Simulation summary

With hybrid DFT (HSE06), we obtain for O₇Te₃Tl₂ (space group P-1, No. 2) a mean atomic volume of 20 Å^3/atom. With DFT (r2SCAN), we obtain for As₄GeHg₂Si (space group I-4, No. 82) a mean atomic volume of 25 Å^3/atom.